{"formula": "aqueous species VF2(OH)(H2O)3⁺", "case": "oct., spin mult. 2", "xc": "ωB97M-V/SMD//B3LYP-D4 with no outer waters", "intrinsic atomic orbital charge on V [e]": 1.63, "mean intrinsic atomic orbital charge per F ligand [e]": -0.53, "mean intrinsic atomic orbital charge per water ligand [e]": 0.20, "intrinsic atomic orbital charge on the hydroxide ligand [e]": -0.19, "intrinsic atomic orbital charge on the most positive H [e]": 0.454, "spin population on V": 1.03}